Calculated properties

formula & space group & system & method & remark & result & lab value \\
\hline
ordered Mg$_{0.8}$Zn$_{0.2}$Se$_{0.2}$Te$_{0.8}$ & #119 & - & HSE06 & - & theoretical bandgap energy 2.75 eV & - \\
MgIr$_2$C$_6$ & #65 & - & PBEsol & - & V/N 12.6 A^3/atom & - \\
TiSnS2Se2 & C2/m & - & r2SCAN-L & - & average DOS within approximately ±0.2 eV of the Fermi level 0.201 states/eV per atom & - \\
ordered InSbSe$_{1.5}$Te$_{1.5}$ & #44 & - & HSE06 & - & average DOS within approximately ±0.2 eV of the Fermi level 0.367 states/eV per atom & - \\
Hf2TiTe6 & C2/m & - & r2SCAN+rVV10 & - & average DOS within approximately ±0.2 eV of the Fermi level 0.263 states/eV per atom & - \\
V2Sn2S3Se5 & P3m1 & spins ferromagnetic & r2SCAN+D3(BJ) & doubtful: it includes the strain energy of another functional's geometry & formation energy from the elements -0.65 eV per atom & - \\
Pt$_5$CuP & #123 & - & PBEsol & - & average DOS within approximately ±0.2 eV of the Fermi level 0.782 states/eV per atom; polycrystalline shear modulus in the Voigt-Reuss-Hill approximation 77.91 GPa; Young's modulus E in the Hill approximation 211.6 GPa; c$_{11}$ 330.5 GPa; c$_{12}$ 230.7 GPa; c$_{13}$ 193.3 GPa & - \\
TiMoS$_2$Se$_2$ & #156 & under uniaxial strain of +3% in the [11-20] direction & HSE06+D3(BJ) & - & average DOS within approximately ±0.2 eV of the Fermi level 0.123 states/eV per atom; strain energy 8.446 meV atom⁻¹; uniaxial stress (+ tensile, − compressive) 4.756 GPa & - \\
C15 HfFe$_2$ & #227 & - & PBEsol & - & magnetization M 1.02 μ_B/atom & saturation moment per atom = 0.973 μB (MgCu2 type) \\
B2 PdAl & - & under uniaxial strain of -0.5% in the [111] direction & r2SCAN & - & V/N 14.2 A^3/atom & - \\
HfCu$_5$Au$_4$ & #12 & - & SevenNet-0 (machine-learned potential) & - & polycrystalline shear modulus in the Voigt-Reuss-Hill approximation 25.80 GPa; Young's modulus E in the Hill approximation 72.88 GPa; ν$_H$ 0.412; polycrystalline longitudinal sound velocity 3.534 km s⁻¹; speed of sound (shear waves, polycrystal) 1.365 km s⁻¹; Debye temperature from elastic wave velocities 185.2 K & - \\
La$_2$AgAuO$_4$ & #2 & under uniaxial strain of +1% in the [010] direction & HSE06 & doubtful & hole effective mass (harmonic mean over directions) 0.857 m0 & - \\